At the RPBE ΔSCF on r2SCAN+rVV10 geometries level, a C atom (in C4H10AlO; bonded to 3 H and C; C-C 1.51 Å) of reacted AlMe2(OiPr) (split into C4H10AlO (on Ir and O) and CH3 (on O)) on Ir(111), with a quarter layer of O in fcc hollows (2×2) (coverage 0.98 per nm²) (remark: not checked against measurements; other products may be lower) shows a core-level C 1s binding-energy shift (relative to C bonded to 3 H and C in gaseous AlMe2(OiPr), after adding the adsorbate-free surface's work function) of -0.80 eV.